Computed values

Formula, Space group, System, Theory, Remark, Result
corundum-type Ga₂O₃, -, "Cr incorporated on the Ga sublattice (CrGa), uncharged, 3 unpaired electrons per defect, mean over crystal directions", r2SCAN + T-matrix and Boltzmann transport, this method missed its lab check; leaves out scattering by the defect's spin or reorientation, critical defect concentration for a 10% drop in κL at 300 K 6.4e+20 per cm³
zinc-blende GaSb, F-43m, "Er on Ga's site, neutral, Er relaxed off the site, like an interstitial beside a vacancy", PBEsol (partly with r2SCAN force constants) + T-matrix and Boltzmann transport, "the same calculation in r2SCAN missed its lab check; from a small supercell, whose images affect the defect strongly; the host's gap nearly or wholly closes in this functional", critical defect concentration for a 10% drop in κL at 300 K 1.1e+18 per cm³; critical defect concentration for a 50% drop in κL at 300 K 2.6e+19 per cm³
m-ZrO₂, -, "interstitial Fe atom (Feᵢ), q = +3, S = 3/2, without phonon–carrier scattering, orientational average", PBEsol (partly with r2SCAN force constants) + T-matrix and Boltzmann transport, the same calculation in r2SCAN missed its lab check on dopants that give free carriers; the defect's scattering is probably a little low; leaves out scattering by the defect's spin or reorientation; the host's anharmonic force constants fit less well than usual, critical defect concentration for a 10% drop in κL at 300 K 4.3e+19 per cm³; critical defect concentration for a 50% drop in κL at 300 K 6.9e+20 per cm³
c-BP, -, "interstitial Ta atom (Taᵢ), +1 charge state, excluding phonon scattering by free carriers", r2SCAN + T-matrix and Boltzmann transport, this method missed its lab check on dopants that give free carriers, critical defect concentration for a 10% drop in κL at 300 K 5e+17 per cm³; critical defect concentration for a 50% drop in κL at 300 K 9.2e+18 per cm³
rhombohedral ZnInGaO₄, #160, "As incorporated on the O sublattice (AsO), ordered structure, O site coordinated by 1 Ga and 3 Zn, neutral charge state, 1 unpaired electron, directionally averaged", r2SCAN + T-matrix and Boltzmann transport, "this method missed its lab check; leaves out scattering by the defect's spin or reorientation; the real, disordered material conducts heat much less well", critical defect concentration for a 10% drop in κL at 300 K 7.5e+18 per cm³; critical defect concentration for a 50% drop in κL at 300 K 1.6e+20 per cm³
wurtzite GaN, P63mc, "Pt on Ga's site, charge -1, 2 unpaired electrons, no free-carrier scattering, averaged over directions", r2SCAN + T-matrix and Boltzmann transport, this method missed its lab check on dopants that give free carriers; the defect's scattering is probably a little low; leaves out scattering by the defect's spin or reorientation, critical defect concentration for a 10% drop in κL at 300 K 1.2e+18 per cm³; critical defect concentration for a 50% drop in κL at 300 K 2.6e+19 per cm³
alpha-Al2O3, R-3c, "interstitial C, charge -2, no free-carrier scattering, averaged over directions", HSE06 (partly with r2SCAN force constants) + T-matrix and Boltzmann transport, the same calculation in r2SCAN missed its lab check on dopants that give free carriers; the defect's scattering is probably a little low, critical defect concentration for a 10% drop in κL at 300 K 2.2e+19 per cm³; critical defect concentration for a 50% drop in κL at 300 K 3.2e+20 per cm³
zinc-blende GeSi, F-43m, "Au on Si's site, ordered model, charge +1, no free-carrier scattering", HSE06 (partly with r2SCAN force constants) + T-matrix and Boltzmann transport, "the same calculation in r2SCAN missed its lab check on dopants that give free carriers; rough, as its electronic state depends on the k-points; the real, disordered material conducts heat much less well; rough, as an atom is too loosely held to be harmonic; the force constants are rough", critical defect concentration for a 10% drop in κL at 300 K 2.3e+17 per cm³; critical defect concentration for a 50% drop in κL at 300 K 6.8e+18 per cm³
InP, -, "interstitial C atom (Cᵢ), +2 charge state, excluding phonon scattering by free carriers", r2SCAN + T-matrix and Boltzmann transport, this method missed its lab check on dopants that give free carriers; the defect's scattering is probably a little low, critical defect concentration for a 10% drop in κL at 300 K 4.1e+17 per cm³; critical defect concentration for a 50% drop in κL at 300 K 1e+19 per cm³
ZnO, -, "interstitial C atom (Cᵢ), +1 charge state with 1 unpaired spin, without phonon-carrier scattering, isotropic average", r2SCAN + T-matrix and Boltzmann transport, "this method missed its lab check on dopants that give free carriers; the defect's scattering is probably a little low; leaves out scattering by the defect's spin or reorientation; rough, as an atom is too loosely held to be harmonic", critical defect concentration for a 10% drop in κL at 300 K 1.4e+19 per cm³; critical defect concentration for a 50% drop in κL at 300 K 2.2e+20 per cm³
ZnSe, -, "Al incorporated on the Zn sublattice (AlZn), +1 charge state, excluding phonon scattering by free carriers", PBEsol (partly with r2SCAN force constants) + T-matrix and Boltzmann transport, the same calculation in r2SCAN missed its lab check on dopants that give free carriers; the defect's scattering is probably a little low, critical defect concentration for a 10% drop in κL at 300 K 1.1e+20 per cm³
c-In₂O₃, -, "Pb incorporated on the In sublattice (PbIn), In(C2) site, q = +1, without phonon-carrier scattering", PBEsol (partly with r2SCAN force constants) + T-matrix and Boltzmann transport, the same calculation in r2SCAN missed its lab check on dopants that give free carriers; the defect's scattering is probably a little low, critical defect concentration for a 10% drop in κL at 300 K 1.3e+20 per cm³